Relaxed structures from a DFT study of these cases:
- bulk polar (Pca21) Hf0.5Zr0.5O2; ordered alloy, stress-free
- bulk bcc Mo; stress-free
- a shorted capacitor of polar (Pca21) Hf0.5Zr0.5O2 (001) between Mo(110) electrodes; 8 cation planes thick, ordered alloy, bcc Mo strained to fit the film, abrupt single-domain model

They can include metastable forms, forms that only their symmetry keeps from distorting, and reference structures, such as a clean host or a free molecule. Many lattices were held, and may come from another functional. Learned potentials proposed many of the starting structures, and made any amorphous part.

A periodic stack of film and electrode (1 H, 24 Hf, 55 Mo, 96 O and 24 Zr atoms), relaxed in r2SCAN+rVV10 with its third lattice vector free:
200
Lattice="5.2453 0 0 0.0046 15.1053 0 1.5584 2.7864 31.6736" pbc="T T T"
Hf 5.134 5.01 0.03
O 0.813 1.589 0.582
O 3.424 6 0.633
O 3.415 11.042 0.651
O 0.788 11.63 0.734
O 3.494 0.987 0.777
O 0.852 6.595 0.815
O 1.446 3.962 1.075
O 4.037 8.597 1.133
O 4.079 3.617 1.189
O 1.397 9.077 1.15
O 4.036 13.63 1.165
O 1.394 14.118 1.166
Hf 0.191 2.574 2.402
Zr 2.776 5.008 2.428
Zr 2.798 10.049 2.423
Hf 0.188 12.695 2.443
Hf 0.185 7.691 2.461
Zr 2.818 15.018 2.477
O 1.939 1.629 3.143
O 4.576 0.948 3.223
O 4.54 6.004 3.175
O 1.92 6.673 3.22
O 4.564 11.029 3.198
O 1.942 11.722 3.189
O 3.833 3.633 3.691
O 1.188 3.977 3.65
O 3.855 8.668 3.698
O 1.224 9.044 3.71
O 3.881 13.676 3.725
O 1.231 14.062 3.721
Hf 5.088 4.971 4.948
Zr 2.476 2.62 4.959
Zr 2.475 7.664 4.99
Hf 5.092 10.008 4.978
Zr 2.476 12.688 4.999
Hf 5.106 15.035 4.996
O 3.336 0.915 5.682
O 0.715 1.622 5.706
O 3.349 5.957 5.688
O 0.707 6.655 5.711
O 3.345 10.988 5.705
O 0.711 11.691 5.721
O 4.056 3.603 6.231
O 1.413 3.997 6.216
O 4.057 8.64 6.251
O 1.409 9.031 6.25
O 4.053 13.672 6.26
O 1.413 14.061 6.254
Hf 5.434 2.646 7.494
Zr 2.81 4.982 7.501
Hf 5.437 7.663 7.51
Zr 2.814 10 7.52
Hf 5.431 12.705 7.515
Zr 2.813 15.053 7.517
O 4.583 0.945 8.222
O 1.948 1.664 8.196
O 4.577 5.973 8.233
O 1.954 6.697 8.201
O 1.943 11.718 8.214
O 4.568 11.022 8.261
O 3.878 3.61 8.772
O 1.232 4.01 8.773
O 3.882 8.64 8.787
O 1.238 9.038 8.786
O 3.884 13.688 8.787
O 1.236 14.07 8.776
Zr 2.468 2.623 10.022
Hf 5.09 4.977 10.039
Hf 5.102 9.994 10.048
Zr 2.492 12.67 10.021
Hf 5.116 15.061 10.032
Zr 2.471 7.654 10.051
O 0.701 1.66 10.731
O 3.318 5.926 10.713
O 0.69 6.685 10.733
O 3.332 15.995 10.706
O 3.355 10.979 10.757
O 0.733 11.679 10.787
O 4.033 3.585 11.324
O 1.405 4.008 11.324
O 4.052 8.634 11.325
O 1.408 9.037 11.326
O 4.093 13.65 11.321
O 1.45 14.048 11.287
Zr 2.9 14.928 12.54
Hf 5.426 2.699 12.567
Zr 2.81 5.031 12.599
Hf 5.445 7.69 12.585
Zr 2.831 10.003 12.589
Hf 5.508 12.692 12.589
H 2.845 2.314 12.934
O 2.082 1.738 13.122
O 4.666 16.014 13.149
O 4.63 5.926 13.192
O 1.988 6.771 13.183
O 4.6 11.021 13.337
O 2.015 11.754 13.286
O 3.858 3.547 13.844
O 1.323 14.136 13.801
O 1.258 4.017 13.874
O 3.91 8.649 13.865
O 1.269 9.084 13.874
O 3.989 13.657 13.87
Hf 5.068 5.023 15.116
Zr 2.443 7.648 15.123
Hf 5.091 9.994 15.138
Zr 2.556 12.721 15.129
Hf 5.116 15.104 15.078
Zr 2.433 2.74 15.284
O 5.904 1.762 15.553
O 3.239 5.877 15.57
O 3.314 16.03 15.555
O 5.876 6.765 15.685
O 0.831 11.684 15.814
O 3.509 11.115 15.979
O 1.421 14.119 16.279
O 3.998 3.634 16.44
O 3.954 8.651 16.391
O 1.267 4.159 16.457
O 1.352 9.049 16.458
O 4.043 13.741 16.483
Hf 5.582 12.791 17.527
Hf 5.428 2.711 17.639
Zr 2.826 15.248 17.566
Zr 2.828 4.91 17.727
Hf 5.374 7.782 17.678
Zr 2.79 9.941 17.69
O 2.127 2.055 17.785
O 4.724 15.971 17.959
O 4.221 6.241 18.08
O 1.571 6.47 18.42
O 1.886 11.627 18.361
O 1.323 14.162 18.716
Mo 2.14 2.411 20.001
Mo 6.077 10.483 20.036
Mo 1.435 7.821 20.145
Mo 3.174 11.955 20.147
Mo 4.877 16.093 20.106
Mo 4.461 3.701 20.19
Mo 1.543 5.076 20.176
Mo 4.132 6.443 20.196
Mo 3.811 9.16 20.169
Mo 5.405 13.3 20.345
Mo 2.568 14.698 20.35
Mo 5.974 3.008 22.279
Mo 3.087 4.393 22.311
Mo 5.509 5.781 22.314
Mo 2.655 7.14 22.326
Mo 5.072 8.507 22.316
Mo 2.196 9.895 22.29
Mo 4.594 11.226 22.313
Mo 1.701 12.573 22.334
Mo 1.175 15.414 22.324
Mo 3.565 16.776 22.292
Mo 4.061 13.997 22.359
Mo 2.15 2.354 24.479
Mo 4.529 3.71 24.49
Mo 1.673 5.061 24.498
Mo 4.08 6.444 24.501
Mo 1.24 7.834 24.496
Mo 3.611 9.191 24.515
Mo 5.991 10.545 24.508
Mo 3.135 11.921 24.503
Mo 5.51 13.3 24.509
Mo 2.617 14.685 24.499
Mo 4.997 16.082 24.482
Mo 3.596 16.735 26.646
Mo 5.951 3.029 26.687
Mo 3.106 4.405 26.699
Mo 5.497 5.73 26.708
Mo 2.616 7.094 26.666
Mo 5.001 8.476 26.697
Mo 2.179 9.912 26.732
Mo 4.543 11.258 26.719
Mo 1.664 12.611 26.731
Mo 4.052 13.981 26.652
Mo 6.474 15.375 26.651
Mo 3.691 9.138 28.731
Mo 4.988 15.956 28.691
Mo 2.25 17.48 28.697
Mo 6.505 7.817 28.784
Mo 5.458 13.393 28.778
Mo 4.573 3.599 28.931
Mo 4.008 6.321 28.882
Mo 3.117 12.103 28.907
Mo 2.557 14.668 28.898
Mo 1.521 4.921 28.958
Mo 5.966 10.441 28.956
O 2.922 7.773 30.152
O 5.716 6.503 30.279
O 4.959 11.977 30.277
O 2.279 16.249 30.41
O 4.878 17.117 30.448
O 2.203 11.134 30.495
Zr 4.15 5.328 31.634
Zr 4.012 10.447 31.579
Hf 6.641 12.799 31.606
Zr 3.992 15.503 31.584
Hf 6.627 17.786 31.564
